DFT results

[r²SCAN] Pt2Rh7 (P-31m), (0001) surface plane: surface energy per unit area = 1.98 J/m^2
[r²SCAN] Ca3LiO6Os (R-3c), (10-14) surface plane: surface energy per unit area = 1.34 J/m^2